{"compound": "clean Ru(0001) surface", "system": "tricarbonyl(trimethylenemethane)ruthenium adsorbed on a full inhibitor layer of butylamine (bound by BuNH2 → C4H10N* + ½ H2; 2.5 per nm²), 1.57 nm² cell", "method": "rev-vdW-DF2//r2SCAN+rVV10", "remark": "not checked against measurements; it binds more strongly between the inhibitors", "molecular adsorption energy (negative if bound) [eV]": -0.53}
{"compound": "a-SiO2 slab with 4.1 surface OH per nm²", "system": "HfCl4 adsorbed on a full inhibitor layer of 2,2,6,6-tetramethyl-3,5-heptanedione (enol) (bound by Hthd + OH* → C11H19O2* + H2O; 1.4 per nm²), less one molecule per cell,, 1.45 nm² cell", "method": "ωB97M-V//r2SCAN+rVV10", "remark": "not checked against measurements; one patch of a glass that a learned potential made; the slab has a lower form", "molecular adsorption energy (negative if bound) [eV]": -1.57}
{"compound": "amorphous Si3N4 film surface with NH2 and NH site densities of 4.3 and 4.3 nm⁻², respectively", "system": "Mo(CO)6 adsorbed on a full inhibitor layer of butyltrihydroxysilane (bound by Si(nBu)(OH)3 + NH2* → SiC4H11O3* + NH3; 3.4 per nm²), less one molecule per cell,, 1.16 nm² cell", "method": "ωB97M-V//r2SCAN+rVV10", "remark": "not checked against measurements; one patch of a glass that a learned potential made; the reference layer relaxed to a lower form; the slab has a lower form", "molecular adsorption energy (negative if bound) [eV]": -0.88}
{"compound": "AlN(0001) with every outermost Al atom capped, 75% by NH2 and 25% by NH3", "system": "(1-ethyl-1,4-cyclohexadiene)(ethylbenzene)ruthenium adsorbed, 1.00 nm² cell", "method": "r2SCAN+rVV10", "remark": "not checked against measurements; crowded by its periodic images; the polar slab has an unscreened field", "molecular adsorption energy (negative if bound) [eV]": -0.91}
{"compound": "clean W(110) surface", "system": "HfCl4 adsorbed on a full inhibitor layer of butylamine (bound by BuNH2 → C4H10N* + ½ H2; 6.1 per nm²), 1.48 nm² cell", "method": "optB88-vdW//r2SCAN+rVV10", "remark": "not checked against measurements", "molecular adsorption energy (negative if bound) [eV]": -0.46}
{"compound": "a-Al2O3 slab with 7.2 surface OH per nm²", "system": "MoO2Br2 adsorbed on a full inhibitor layer of acetylacetone (enol) (bound by Hacac + OH* → C5H7O2* + H2O; 3.6 per nm²), less one molecule per cell,, 1.11 nm² cell", "method": "rev-vdW-DF2//r2SCAN+rVV10", "remark": "not checked against measurements; one patch of a glass that a learned potential made; the slab has a lower form", "molecular adsorption energy (negative if bound) [eV]": -0.80}
{"compound": "clean (100)-oriented TiN surface", "system": "tetrakis(dimethylamido)molybdenum adsorbed on a full inhibitor layer of butanethiol (bound by BuSH → C4H9S* + ½ H2; 5.6 per nm²), 1.78 nm² cell", "method": "rev-vdW-DF2//r2SCAN+rVV10", "remark": "not checked against measurements; the reference layer relaxed to a lower form", "molecular adsorption energy (negative if bound) [eV]": -0.56}
{"compound": "clean Mo(110) surface", "system": "bis(dimethylamino)dimethylsilane adsorbed, 1.12 nm² cell", "method": "r2SCAN+rVV10", "remark": "crowded by its periodic images", "molecular adsorption energy (negative if bound) [eV]": -1.84}
{"compound": "clean Cu(111) surface", "system": "RuO4 adsorbed on a full inhibitor layer of butanethiol (bound by BuSH → C4H9S* + ½ H2; 6.1 per nm²), less one molecule per cell,, 1.48 nm² cell", "method": "optB88-vdW//r2SCAN+rVV10", "remark": "not checked against measurements; its electronic state is in doubt", "molecular adsorption energy (negative if bound) [eV]": -2.56}
{"compound": "amorphous MoO3 with 4.1 OH/nm² (model of the native oxide on Mo)", "system": "HfCl4 adsorbed, 1.46 nm² cell", "method": "ωB97M-V//r2SCAN+rVV10", "remark": "not checked against measurements; one patch of a glass that a learned potential made", "molecular adsorption energy (negative if bound) [eV]": -1.11}